amorphous SiO2 with 4.1×10¹⁴ OH/cm², reaction Mo(CO)6 → Mo(CO)5* + CO at a full inhibitor layer of butyltrihydroxysilane (bound by Si(nBu)(OH)3 + H* → SiC4H11O2* + H2O; 2.8 per nm²), less one molecule per cell,, supercell area of 1.45 nm² by HSE06-D3(BJ)//r2SCAN+rVV10 (remark: not checked against measurements; an unconfirmed saddle; one patch of a glass that a learned potential made; the slab has a lower form) → transition-state energy (relative to the separated reactants) 0.51 eV, activation barrier (from the adsorbed state) 1.35 eV, shift of the transition-state energy by the inhibitor (inhibited less uninhibited surface, each at its best site) 0.26 eV